{"compound": "CrNi₁₅Cu₄", "space_group": "P4/mmm", "method": "r²SCAN", "formation energy [eV/atom]": 0.05}
{"compound": "Ba3Mg8Zn", "space_group": "R3m", "method": "r²SCAN", "formation energy [eV/atom]": 0.02}
{"compound": "CaPdAl₉", "space_group": "P6₃/mmc", "method": "r²SCAN", "formation energy [eV/atom]": -0.27}
{"compound": "W5NiIr4", "space_group": "P4/mmm", "method": "r²SCAN", "formation energy [eV/atom]": -0.20}
{"compound": "LuRhGe", "space_group": "Pnma", "method": "r²SCAN", "formation energy [eV/atom]": -1.04}
{"compound": "BaCaTe₂", "space_group": "C2/m", "method": "r²SCAN+rVV10", "formation energy [eV/atom]": -1.98}
{"compound": "FrCuO", "space_group": "Cmcm", "method": "r²SCAN+rVV10", "formation energy [eV/atom]": -1.04}
{"compound": "CsLiPaTe4", "space_group": "P21/m", "method": "r²SCAN+rVV10", "formation energy [eV/atom]": -1.04}